1. monoclinic ZrO2 (space group P21/c), Ga on Zr's site next to Y on Zr's site, charge -2: DFT-r2SCAN (remark: such values missed their lab check, which had only other elements) ΔEB(Zr 3d) w.r.t. perfect bulk (initial-state approx., 1 atom, 2.8 Å from defect center) -0.64 eV, ΔEB(Zr 3d) w.r.t. perfect bulk (initial-state approx., 1 atom, 3.1 Å from defect center) -0.42 eV